Calculated properties

- polar orthorhombic Pca2₁ HfO2 with a proton bound to O at the 180° domain wall on (010), with the tetragonal pattern reversed and the polar layers in register, which is locally Pbca, charge +1, defect at (0.25, 0.75, 0.25) of the non-polar parent's cell, 3-fold O site, one defect per 53 Å² of wall, wall moving with oxygen staying in its cation tetrahedron: LDA on r2SCAN+rVV10 geometries (remark: not checked against measurements) barrier for the same area of wall without the defect 1.975 eV
- a shorted capacitor of polar (Pca21) Hf0.5Zr0.5O2 (111) between Rh(111) electrodes, 6 cation planes thick, ordered alloy, fcc Rh strained to fit the film, abrupt single-domain model, polarization counted from cubic fluorite: r2SCAN+rVV10 (remark: not checked against measurements) out-of-plane electric field in the film (negative if it opposes the polarization) 0.7 MV/cm
- gas-phase ligand exchange Rh(C2H4)2Cp + AlCl3 → Rh(C2H4)2Cl + AlCpCl2: transition-state theory with Eckart tunneling on ωB97M-V//ωB97X-D3(BJ) (remark: not checked against measurements; in ωB97M-V at 300 °C it's limited by the products' separation, so only an upper bound; a lower saddle may exist) log10 of the rate constant in cm³ molecule⁻¹ s⁻¹ (100 °C, high-pressure limit) -28.3, log10 of the rate constant in cm³ molecule⁻¹ s⁻¹ (200 °C, high-pressure limit) -24.0, log10 of the rate constant in cm³ molecule⁻¹ s⁻¹ (300 °C, high-pressure limit) -21.3, log10 of the rate constant in cm³ molecule⁻¹ s⁻¹ (400 °C, high-pressure limit) -19.3
- amorphous InGaZnO4 with an OH coverage of 6.9 nm⁻², etch step *Ga + *OH + HCl(g) → *Ga-Cl + H2O(g) (HCl turning OH into H2O, with its Cl going to Ga), cell area 1.16 nm²: r2SCAN+rVV10 (remark: not checked against measurements; one patch of a glass that a learned potential made; the surface is metastable, as it has a lower form) adsorption energy before reaction (negative if bound) -0.48 eV, reaction energy (from the separated reactants to the separated products) -0.75 eV, reaction energy (from the separated reactants to the adsorbed products, before desorption) -1.45 eV, desorption energy of the gaseous product 0.70 eV